NiMnCoFe (space group Pmmm) (on the lattice of FeCoPdNi) was studied in PBE, where its theoretical band gap equals 0.0 eV.
Within PET-OMat-S (machine-learned potential), PbInPtNa (space group F-43m) is found to have a lowest optical phonon at the zone centre (negative if imaginary) of 69.70 cm⁻¹.